pristine Si(100) in the p(2×2) asymmetric-dimer structure, band of the skeletal bend at CH2 bonded to C and N (one mode per cell) at the reacting site after the step Hf(NEtMe)4 → Hf(NEtMe)3* + NEtMe*, 1.2 nm² surface cell; r2SCAN+rVV10 (remark: not checked against measurements; this method's intensities are noisy on Si and Ge, and weak ones by twofold or more; the product may have lower forms); infrared intensity (per cell, field normal to the surface) 0.4 km/mol